Compound, Space group, System, Theory, Remark, Result
diffusion of the pair of substitutional P and a vacancy on Ni sites along the Σ7 (321)[-111] symmetric tilt grain boundary in CsCl-type NiAl, -, -, PBEsol, not checked against measurements, ΔE_m ([-111]) 1.75 eV; ΔE_m ([1-45]) 1.75 eV
transition state of the gas-phase reaction MoCp2 + Si(OH)2(OSiH3)2 → MoH(OSi(OH)(OSiH3)2)Cp2, -, triplet path; second reactant: a molecular model of a geminal silanol; surface modeled: silica, ωB97X-D3(BJ), -, imaginary frequency magnitude 732 cm-1; Σq_Hirshfeld (atoms of reactant 1) 0.55 e; net unpaired spin population on the atoms from the first reactant 1.87
hydroxylated monoclinic HfO2(-111) slab carrying 2.3 bridging and 2.3 terminal OH groups per square nanometer, -, "band of the skeletal bend at C bonded to three C and Ru (2 modes per cell) at the reacting site after the step O-H* + Ru(EtCp)(dmpd) → O-Ru(EtCp)* + Hdmpd (dmpd = 2,4-dimethylpentadienyl), computational cell 1.3 nm² in area", PBEsol, not checked against measurements; the product may have lower forms, IR intensity per cell from the dynamic dipole normal to the surface 4.0 km/mol
Si vacancy near the pseudomorphic Si/Si0.75Ge0.25(001) interface, -, "2.1 Å from interface 1 on the Si0.75Ge0.25 side, site with 4 Si neighbors", HSE06, one site in one model; one charge is only metastable; a nearby site is lower; a lower state of another sort isn't counted; this method missed its lab check, vertical charge transition level above the Si0.75Ge0.25 VBM (charge +2 → +1) 0.00 eV; relaxation energy after the vertical transition from charge +2 to +1 0.12 eV; ΔQ (+2/+1) 4.3 amu^½ Å
CHCC* on Al/Ru-terminated RuAl(110), -, -, optB88-vdW//rev-vdW-DF2, the same calculation in rev-vdW-DF2 missed its lab check, formation energy referenced to gas-phase CH4 and H2 4.03 eV
monoclinic ZrO2, -, "defect pair of a H interstitial defect and a Cl substitutional on O, charge -1, spin 1/2, on the O site with 3 Zr at a mean 2.09 Å, about C1 symmetry, nucleus: Zr with 7 O at 2.05 to 2.34 Å and 1 Cl at 3.28 Å, 4.02 Å from the atom with the most spin", HSE06, "hardly checked against measurements for such a metal; much of the isotropic part may be the PAW potential's error; the isotropic part is numerically unsure by about 3 MHz; the orbital term is left out, and may be large; the isotropic part lacks core polarization", A(⁹¹Zr) principal value (smallest in magnitude) 2.50 MHz; A(⁹¹Zr) principal value (middle in magnitude) 3.82 MHz; zirconium-91 principal hyperfine coupling (largest in magnitude) 5.85 MHz
single Fe adatom at a densely packed step edge of Nb(110), -, -, transition-state theory on PBEsol, "the same calculation in r2SCAN+rVV10 missed its lab check on barriers; the adatom is metastable, as it's lower once it enters or rearranges the surface", ledge-diffusion hop rate per path along the step bottom at 25 °C 650000 s⁻¹; ledge-diffusion hop rate per path along the step bottom at 100 °C 1.4e+07 s⁻¹; ledge-diffusion hop rate per path along the step bottom at 250 °C 4.5e+08 s⁻¹; ledge-diffusion hop rate per path along the step bottom at 400 °C 3.2e+09 s⁻¹
silicon vacancy near the interface between SiO2 and Si0.75Ge0.25(001) strained to the Si lattice, -, "distance 5.0 Å into Si0.75Ge0.25 from interface 1, 1 Ge + 3 Si coordinated site, E_F at VBM of Si0.75Ge0.25, elemental Si reference", HISS, one site in one model; a nearby site is lower; a lower state of another sort isn't counted; not converged with the cell's size; not checked against measurements, "formation energy, charge state 0 4.16 eV"
non-crystalline In–Ga–Zn oxide with [In]:[Ga]:[Zn] = 1:1:2, -, "O atom (bonded to 2 In and 2 Zn at 1.90 to 2.29 Å), melt-quench model no. 8, without defects", HSE06 on r2SCAN geometries, such values missed their lab check; a learned potential made the glass, nuclear quadrupole coupling constant C_Q of ¹⁷O 2.17 MHz
wurtzite GaN, P63mc, "defect pair of a B substitutional on Ga and a B substitutional on Ga, charge +1, C1 symmetry, local vibrational mode: the 8th highest of 13 found about its light atoms, in a phonon gap", r2SCAN, "its lab check passed, but had no case like this; further local modes may be missing", "Δω_harm (¹¹B → ¹⁰B, both defect B atoms) 4.2 cm-1"
the reaction IrF6* → IrF5* + F* on Ir(211) precovered with 7.3 NH per nm², -, 1.09 nm² cell, optB88-vdW//rev-vdW-DF2, "the same calculation in rev-vdW-DF2 missed its lab check on clean surfaces' barriers; the layer rearranges into a higher form than its reference, and a lower one may exist", "apparent activation barrier, referenced to the gas-phase reactant -2.55 eV"
a-InGaO (In:Ga = 1:1), -, "In atom (bonded to 5 O; 3.38 Å from the defect) at an O vacancy holding one H (charge -1; as H on metal; the missing O was bonded to 2 In and 2 Ga; nearest metals Ga at 2.3 Å, In at 2.3 Å, Ga at 2.5 Å, In at 2.7 Å and Ga at 2.8 Å)", LAK on r2SCAN geometries, "such values missed their lab check, which had only other elements; a learned potential made the glass; it may ionize in a larger cell; metals trap two of the electrons, and in HSE06 such forms are almost never as stable as charge +1", quadrupole coupling constant C_Q of ¹¹⁵In 117 MHz